DFT results

With AM05, we obtain for L12 Cu₃Zn a density of states within about 0.2 eV of the Fermi level of 0.285 states/eV per atom and a mean Fermi velocity of 10.75 10⁵ m/s.
Calculations on a (110) slab of Co1 Mo1 Ti1 V1 [P4mm, No. 99] (8.5 Å thick) with optB86b-vdW yield a density of states within about 0.2 eV of the Fermi level of 1.158 states/eV per atom.
With r²SCAN+SOC, we obtain for a (0001) slab of Au1 Pt3 Sb8 [R-3, No. 148] (11.3 Å thick) a density of states within about 0.2 eV of the Fermi level of 0.414 states/eV per atom.
Calculations on the (100) surface of CaAu2GaGe [P4/nmm] (8.6 Å film) with DFT-LDA (remark: doubtful) yield a density of states within about 0.2 eV of the Fermi level of 0.492 states/eV per atom.
Calculations on a (010) slab of Mg1 Mn1 Zn6 [Amm2, No. 38] (4.1 Å thick) with BEEF-vdW yield a density of states within about 0.2 eV of the Fermi level of 0.440 states/eV per atom and a largest spin moment on one atom of 3.200 μB.
Calculations on the (001) surface of Ba4PdAu [C2/c] (6.4 Å film) with GGA-PBEsol yield a density of states within about 0.2 eV of the Fermi level of 1.003 states/eV per atom.
Calculations on the (100) surface of ZrRu2Si2 [I4/mmm] (8.1 Å film) with HISS yield a density of states within about 0.2 eV of the Fermi level of 0.334 states/eV per atom.
Calculations on the (110) surface of CuZnBi [F-43m] (4.4 Å film) with HISS (remark: doubtful) yield a density of states within about 0.2 eV of the Fermi level of 0.162 states/eV per atom.